Simulation summary

r2SCAN+rVV10 run on RbTl2YCl6 (space group R3, #146) finished: shortest Y–Cl bond length = 2.62 Å, shortest Rb–Cl bond length = 3.12 Å, shortest Tl–Cl bond length = 3.13 Å
r2SCAN run on Ti2V4Ga3N3 (space group C2/c, #15) finished: shortest V–N bond length = 2.01 Å, shortest Ti–N bond length = 2.05 Å, shortest V–Ga bond length = 2.70 Å
r2SCAN run on MnFe (space group C2/m, #12) finished: shortest Mn–Mn distance = 2.49 Å, shortest Fe–Fe distance = 2.51 Å, shortest Mn–Fe bond length = 2.60 Å
r2SCAN+rVV10 run on C8H14Cu2N6O5 (space group C2/c, #15) finished: shortest O–H bond length = 0.97 Å, shortest N–H bond length = 1.02 Å, shortest C–H bond length = 1.09 Å, shortest C–N bond length = 1.19 Å, shortest C–O bond length = 1.19 Å, shortest Cu–N bond length = 1.89 Å
r2SCAN+rVV10 run on TiTeSe4 (space group C2/m, #12) finished: shortest Ti–Se bond length = 2.58 Å, shortest Te–Se bond length = 2.75 Å
r2SCAN+rVV10 run on C11H11FN2O (space group P21, #4) finished: shortest H–O bond length = 1.00 Å, shortest C–H bond length = 1.08 Å, shortest C–N bond length = 1.32 Å, shortest C–F bond length = 1.36 Å, shortest C–C distance = 1.37 Å
r2SCAN+rVV10 run on ThBrCl3 (space group Cmcm, #63) finished: shortest Th–Br bond length = 2.73 Å, shortest Th–Cl bond length = 2.77 Å
r2SCAN run on Sr3Au4 (space group Immm, #71) finished: shortest Au–Au distance = 2.74 Å, shortest Sr–Au bond length = 3.18 Å
r2SCAN+rVV10 run on Sr2EuSbBr3 (space group P4/mmm) finished: shortest Eu–Sb bond length = 3.17 Å, shortest Sr–Br bond length = 3.17 Å
r2SCAN run on Cu3Ti3NbO12 (space group R-3) finished: shortest Cu–O bond length = 1.90 Å, shortest Ti–O bond length = 1.96 Å, shortest Nb–O bond length = 1.98 Å
r2SCAN+rVV10 run on Na3Pm3HfS8 (space group R-3m, #166) finished: shortest Hf–S bond length = 2.58 Å, shortest Pm–S bond length = 2.79 Å, shortest Na–S bond length = 2.88 Å
r2SCAN+rVV10 run on C16H9CrMnO7 (space group P-1, #2) finished: shortest H–C bond length = 1.08 Å, shortest C–O bond length = 1.14 Å, shortest C–C distance = 1.40 Å, shortest Mn–C bond length = 1.78 Å, shortest Cr–C bond length = 1.81 Å
r2SCAN+rVV10 run on C17H17BrO5 (space group P21, #4) finished: shortest H–O bond length = 0.98 Å, shortest C–H bond length = 1.08 Å, shortest C–O bond length = 1.21 Å, shortest C–C distance = 1.36 Å, shortest C–Br bond length = 1.90 Å
r2SCAN run on SrMgPd4Sb2 (space group R-3m, #166) finished: shortest Mg–Pd bond length = 2.54 Å, shortest Pd–Sb bond length = 2.65 Å, shortest Sr–Pd bond length = 3.31 Å
r2SCAN run on SrHgOSe (space group P63mc) finished: shortest Hg–O bond length = 2.17 Å, shortest Sr–O bond length = 2.47 Å, shortest Hg–Se bond length = 2.69 Å
r2SCAN run on Sc6AuP2Se3 (space group C2/m, #12) finished: shortest Sc–P bond length = 2.61 Å, shortest Sc–Se bond length = 2.70 Å, shortest Sc–Au bond length = 2.73 Å
r2SCAN run on Ba5Sr4Ca3 (space group P-1, #2) finished: shortest Sr–Ca bond length = 4.07 Å, shortest Ba–Ca bond length = 4.10 Å
r2SCAN run on Sc3Ni4Sn2Si2 (space group Immm) finished: shortest Ni–Si bond length = 2.38 Å, shortest Ni–Sn bond length = 2.60 Å, shortest Sc–Ni bond length = 2.67 Å, shortest Sc–Sn bond length = 2.78 Å
r2SCAN run on Sr2Zn3Al2 (space group C2/m, #12) finished: shortest Zn–Zn distance = 2.63 Å, shortest Zn–Al bond length = 2.65 Å, shortest Sr–Zn bond length = 3.19 Å
r2SCAN run on Sc4NiRu2Zn (space group R-3m) finished: shortest Sc–Ni bond length = 2.72 Å, shortest Sc–Ru bond length = 2.74 Å, shortest Sc–Zn bond length = 2.80 Å
r2SCAN run on Ca2Pt6Si3 (space group P-62m) finished: shortest Pt–Si bond length = 2.33 Å, shortest Ca–Pt bond length = 2.96 Å
r2SCAN run on Ni7Ga (space group Fm-3m, #225) finished: shortest Ni–Ga bond length = 2.48 Å, shortest Ni–Ni distance = 2.48 Å
r2SCAN+rVV10 run on Sr4AlBi4 (space group P42/nmc, #137) finished: shortest Al–Bi bond length = 2.76 Å, shortest Sr–Al bond length = 3.31 Å
r2SCAN run on Nb2PdSe5 (space group C2/m) finished: shortest Pd–Se bond length = 2.45 Å, shortest Nb–Se bond length = 2.58 Å
r2SCAN run on Ni3Pt2 (space group Pm, #6) finished: shortest Ni–Ni distance = 2.46 Å, shortest Ni–Pt bond length = 2.53 Å
r2SCAN+rVV10 run on La8As5S3 (space group R-3m) finished: shortest La–As bond length = 3.03 Å, shortest La–S bond length = 3.03 Å
r2SCAN run on Ca2ZnIn5 (space group I4/mmm, #139) finished: shortest Ca–In bond length = 3.26 Å, shortest Ca–Zn bond length = 3.26 Å, shortest In–In distance = 3.26 Å
r2SCAN+U+rVV10 run on Rb3Mn2I2Cl5 (space group I4/mmm) finished: shortest Mn–Cl bond length = 2.54 Å, shortest Mn–I bond length = 2.88 Å, shortest Rb–Cl bond length = 3.42 Å
r2SCAN run on Rh2GeSi (space group Pmn21, #31) finished: shortest Rh–Si bond length = 2.42 Å, shortest Rh–Ge bond length = 2.47 Å
r2SCAN run on La8IrGa2 (space group C2/m, #12) finished: shortest La–Ir bond length = 3.02 Å, shortest La–Ga bond length = 3.19 Å
r2SCAN run on Ti2TaCo3 (space group P4/mmm) finished: shortest Ti–Co bond length = 2.59 Å, shortest Ta–Co bond length = 2.65 Å
r2SCAN+rVV10 run on K2SnTe2S (space group C2/m, #12) finished: shortest Sn–S bond length = 2.36 Å, shortest Sn–Te bond length = 2.69 Å, shortest K–S bond length = 3.17 Å